Simulation summary

Within r2SCAN + SOC, hole-type charge carriers in tetragonal magnesium gold gallium selenide Mg2AuGaSe4 [No. 121] (remark: The undoped crystal's own electrons and holes change the coefficient by 10 μV/K or more up to 10¹⁸ per cm³ at 900 K, and the second set's often at heavier doping and lower temperature too. Those values hang on the gap, and on giving electrons and holes the same relaxation time. r2SCAN usually makes a gap too narrow. HSE06 gives these bands a gap of 1.85 eV) is found to have a maximum power factor per unit relaxation time (PF/τ) at 300 K of 25 ×10¹⁰ W/(m K² s), a maximum power factor per unit relaxation time (PF/τ) at 600 K of 32 ×10¹⁰ W/(m K² s) and a maximum power factor per unit relaxation time (PF/τ) at 900 K of 39 ×10¹⁰ W/(m K² s).
Within r2SCAN + SOC, CB electrons in monoclinic metaboric acid (HBO2) is found to have a maximum S²σ/τ at 600 K for abs(S) ≥ 100 μV/K of 9.5 ×10¹⁰ W/(m K² s) and a maximum S²σ/τ at 900 K for abs(S) ≥ 100 μV/K of 21 ×10¹⁰ W/(m K² s).